{"formula": "CsIrS2", "sg": "P-3m1", "xc": "hybrid DFT (HSE06)", "formation energy [eV/atom]": -0.79}
{"formula": "HfS2", "sg": "R-3m", "case": "at 1 GPa", "xc": "DFT (LDA)", "volume [Å³/atom]": 20.8}
{"formula": "Tl2SrPb2Se4", "sg": "C2/m", "xc": "TASK", "mean electron effective mass [m_e]": 0.40}
{"formula": "TiAu2", "sg": "I4/mmm", "xc": "DFT-PBEsol", "remark": "doubtful: it relaxed to a cell whose proportions differ from the given one's by over 8%", "density of states within about 0.4 eV of the Fermi level [states/eV per atom]": 0.686, "spin polarisation near the Fermi level [%]": 19.99, "highest zone-centre vibration of the computed cell [cm⁻¹]": 254.3, "largest spin moment on one atom [μB]": 0.252}